Q: What does DFT-LDA give for Cd substituting for Si in C54 TiSi2 [Fddd] (25% Cd)?
A: The DOS near E_F (about ±0.4 eV) is 0.740 states/eV per atom.

Q: What does GGA-PBEsol give for O1 Zr2(001) surface [P42/mnm, tetragonal] (thickness t = 9.8 Å)?
A: The surface energy is 1.94 J m-2.

Q: What does RS-DDH give for ordered Si3.5Ge1.5C2 [R3, rhombohedral]?
A: The calculated maximum bandgap in the neighbourhood of the Fermi energy is 1.084 eV and the calculated highest occupied to lowest unoccupied eigenvalue gap is 1.084 eV.

Task: estimate the optB88-vdW result for ordered Hf0.5Zr0.5Si [Pmc21, orthorhombic].
Answer: DOS near E_F (about ±0.4 eV) 0.298 states/eV per atom

Task: estimate the HSE result for the (110) surface of YScCu [I4mm] (9.4 Å film).
Answer: calculated band gap E_g 0.00 eV

Task: estimate the HSE result for Al5 Ca4 Ni1 O13 [P1, triclinic] (dopants far apart) (remark: doubtful: the cell, or its vacuum, may be too small for this result).
Answer: binding energy E_b of the defect pair (negative for attraction) -0.006 eV

Task: estimate the GGA-PBEsol result for Al1 Ir1 La1(10-10) surface [P-62m, hexagonal] (thickness t = 6.1 Å).
Answer: surface energy 1.25 J m-2

Q: What does GGA-PBEsol give for layered perovskite Sr2RuO4(100) surface (thickness t = 7.7 Å)?
A: The surface energy is 1.12 J m-2.

Q: What does HISS give for Bi1 Hf1 Zr1(110) surface [I4mm, tetragonal] (thickness t = 10.6 Å)?
A: The calculated band gap E_g is 0.00 eV.

Task: estimate the DFT-LDA result for Sn3GeO4 [P1].
Answer: calculated band gap E_g 1.52 eV

Task: estimate the r²SCAN result for neutral H at an interstitial site (H(i)) in Ca1 Fe1 O6 Te1 [P312, trigonal] (27-atom host supercell).
Answer: greatest distance moved by any host atom 0.136 Å

Q: What does GGA-PBEsol give for Lu2 S2 Te1(010) surface [Immm, orthorhombic] (thickness t = 7.8 Å)?
A: The EA is 3.66 eV.

Task: estimate the HSE result for As1 Fe3(111) surface [Pm-3m, cubic] (thickness t = 4.1 Å) (remark: doubtful: it includes the strain energy of another functional's geometry).
Answer: surface energy 1.27 J m-2

Q: What does GGA-PBEsol give for a Cu-on-Co substitution (CuCo) in Co2 Y2 Zn1 [Immm, orthorhombic] (1 in every 12 substituted) (remark: doubtful: it relaxed to a cell whose proportions differ from the given one's by over 8%)?
A: The substitution energy is -0.04 eV.

Task: estimate the GGA-PBEsol result for Hf substituting for Ti in TiPo [P63/mmc] (12.5% Hf).
Answer: DOS near E_F (about ±0.4 eV) 0.803 states/eV per atom

Task: estimate the GGA-PBEsol result for a S-on-O substitution (SO) (4-fold site) in orthorhombic CaZrO3 [Pnma, orthorhombic] (1 in every 24 substituted).
Answer: cell parameter a 5.723 Å, unit-cell parameter b 8.219 Å, c-axis lattice parameter 5.593 Å, doped-site bond distance d_avg, averaged over the 4 nearest neighbours 2.546 Å and ΔV/V (per-atom volumes) 3.111 %

Task: estimate the r²SCAN result for Co substituting for Fe in LiSr2Fe2N3 [C2/c] (1 in 8).
Answer: substitution energy 0.42 eV

Q: What does r²SCAN give for Cu2 S3 Sn1(010) surface [Imm2, orthorhombic] (thickness t = 11.4 Å)?
A: The EA is 4.70 eV.

Q: What does GAM give for Fe substituting for Ti in ilmenite NiTiO3 [R-3] (1 in 8) (remark: not the ground state)?
A: The total spin moment per cell is 20.07 μ_B and the largest on-site spin moment is 3.665 μ_B.

Task: estimate the DD-RSH-CAM result for P substituting for O (next to 3 V) in CaV2O5 [P21/m] (1 in 20).
Answer: calculated maximum bandgap in the neighbourhood of the Fermi energy 3.145 eV, calculated highest occupied to lowest unoccupied eigenvalue gap 3.145 eV, total spin moment per cell 1 μ_B and largest on-site spin moment 0.826 μ_B

Q: What does GGA-PBEsol give for Al5 As2 Ga1 P4 [Cm, monoclinic]?
A: The volume per atom is 21.2 Å³/atom.

Q: What does r2SCAN+rVV10 give for ordered Cu2Te0.5Se2.5 [Pmmn, orthorhombic]?
A: The DOS near E_F (about ±0.4 eV) is 0.562 states/eV per atom.

Q: What does HISS give for La2Pd6Zn [P-3m1]?
A: The DOS near E_F (about ±0.4 eV) is 0.190 states/eV per atom.

Q: What does vdW-DF-cx give for Cu1 Hf2 N4 Y1 [Cmcm, orthorhombic] (remark: doubtful: it includes the strain energy of another functional's geometry)?
A: The heat of formation is -1.72 eV per atom.